At the HSE06 level, a freestanding sheet of PdSe<sub>3</sub>Sn (remark: doubtful: the average over energy may be far from the value at the Fermi level itself, and can even change the other way) shows a density of states within about 0.4 eV of the Fermi level of 0.315 states/eV per atom.

At the LDA level, neutral Al on the Si site in Al<sub>2</sub>LaSi<sub>2</sub> (space group P-3m1, trigonal) (45-atom cell, chemical potentials of the pure elements) (remark: doubtful: it includes the strain energy of another functional's geometry) shows a defect formation energy of 0.71 eV.

At the r²SCAN+rVV10 level, the (101) Al<sub>3</sub>Ni<sub>2</sub>Rh surface (space group P4/mmm, tetragonal) (13.8-Å-thick slab) shows a calculated band gap of 0.00 eV.

At the PBEsol level, monoclinic Pb₄STe₂Se (space group C2/m) shows an energy of mixing from Pb4SSe3 and Pb4STe3 in the R-3m structure of 2.649 meV/atom.

At the EAM (force field) level, Fe<sub>3</sub>Ni<sub>6</sub>Pd (space group P2<sub>1</sub>/m, monoclinic) shows a volume of 11.7 Å³/atom.

At the r2SCAN level, the (10-11) Mo<sub>2</sub>Ru<sub>5</sub> surface (space group R-3m, rhombohedral) (9.3-Å-thick slab) shows a calculated band gap of 0.00 eV.

According to PBEsol, the (10-10) SSb<sub>2</sub>Y<sub>3</sub> surface (space group P-3m1, trigonal) (7.2-Å-thick slab) has a surface energy of 1.37 J/m2.

According to HSE06+D3(BJ), vanadium replacing Mo in 3R-MoS<sub>2</sub> (1 out of 12) has a calculated widest gap near the Fermi level of 1.076 eV and a calculated gap between filled and empty levels of 0.000 eV.

According to PBEsol, Ag3Cl5 (space group C2/m) has a density of states within about 0.4 eV of the Fermi level of 0.377 states/eV per atom.

According to HSE06, neutral N in an interstitial position in Hf<sub>2</sub>Pt<sub>9</sub>Ti (space group P4/mmm, tetragonal) (24-atom host supercell) has a density of states within about 0.4 eV of the Fermi level of 0.256 states/eV per atom.

At the rVV10 level, V substituting for Ti in HfZr2TiS8 (space group P3m1) (1 in 4) shows a net spin moment of the cell of 1 μB and a largest spin moment on one atom of 0.987 μB.

According to PBEsol, a neutral Mo-on-Al antisite defect (Mo_Al) (site 2 of 4) in trigonal WMoCuAl₉ (space group P312) (36-atom cell) has a density of states within about 0.4 eV of the Fermi level of 0.415 states/eV per atom.

According to HISS+SOC, the (11-20) surface of RbZnP (space group P-6m2) (8.1 Å film) (remark: doubtful: it includes the strain energy of another functional's geometry) has a surface energy of 0.45 J/m2.

According to rev-vdW-DF2, the (001) surface of VMo2 (space group I4/mmm) (4.6 Å film) has a work function of 4.20 eV.

According to r2SCAN, LaNbO4 (space group P2/c) has an energy of formation of -3.42 eV/atom.

At the optB86b-vdW level, Pb<sub>8</sub>Sc<sub>3</sub>Zr<sub>5</sub> (space group Cm, monoclinic) shows a density of states within about 0.4 eV of the Fermi level of 0.539 states/eV per atom.

According to PBEsol+DMFT, the (001) CaNiSi<sub>2</sub> surface (space group Cmcm, orthorhombic) (7.8-Å-thick slab) has a calculated band gap of 0.00 eV.

According to HSE06, a neutral Ag vacancy (4-fold site) in Ba2MgAg3Zn4 (space group P-4m2) (30-atom cell, from the pure elements) (remark: doubtful: it includes the strain energy of another functional's geometry) has a defect formation energy of 0.89 eV.

At the PBEsol level, the (11-20) AgBPt<sub>2</sub> surface (space group R3m, rhombohedral) (6.0-Å-thick slab) shows a surface energy of 1.46 J/m2.

According to PBEsol+DMFT, BaCoH<sub>6</sub>K (space group F-43m, cubic) has a largest lasting moment of a d shell in the paramagnet of 0.019 μB and a largest instantaneous moment of a d shell of 1.169 μB.

According to PET-OMat-S (machine-learned potential), Os replacing Fe in FeGa<sub>2</sub>MnPt<sub>4</sub> (space group P4/mmm, tetragonal) (1 out of 4) has a substitution energy of 1.54 eV.

According to PBEsol, Cl substituting for Se (4-fold site) in W4AlSe8 (space group F-43m) (1 in 16) has a substitution energy of 0.23 eV.

At the r2SCAN level, the (11-20) surface of VTlF2 (space group R-3m) (9.8 Å film) shows a mean distance to the nearest neighbour of 2.337 Å, a distance between the film's outermost nuclei of 8.049 Å and a shortest distance between two atoms of 1.995 Å.

At the AM05 level, Ba<sub>2</sub>CuLiSe<sub>6</sub>Y<sub>2</sub> (space group Pm, monoclinic) (remark: doubtful: it includes the strain energy of another functional's geometry) shows an energy of mixing from BaYCuSe3 and BaYLiSe3 in the P21/m structure of -3.514 meV/atom.